Benchmark for Hf5Si4 (P41212)

Lattice constant a
- measured: 7.039 Å (Zr5Si4 type)
- calculated, DFT (r2SCAN): 7.038 Å

Melting point
- measured: 2320 °C, or 2593 K (incongruent)
- calculated, PET-MAD, by thermodynamic integration, by a universal potential: 2749 K

Lattice constant c
- measured: 12.83 Å (Zr5Si4 type)
- calculated, DFT (r2SCAN): 12.83 Å